Simulation summary

DFT-LDA run on Sn2ZnO3 (Cmm2) finished: volume = 16 Å³ per atom
PET-OMAD-S (machine-learned potential) run on Ta2Nb2C3Si (R3m, rhombohedral) finished: volume = 12 Å³ per atom
DFT (PBE) run on Na2VAlO4 (C2/m, monoclinic), collinear AFM, moments changing sign from one (010) plane to the next finished: volume = 10 Å³ per atom
r2SCAN meta-GGA run on BiNbTe4 (Imma), +0.5% biaxial strain in the (010) plane finished: volume = 35 Å³ per atom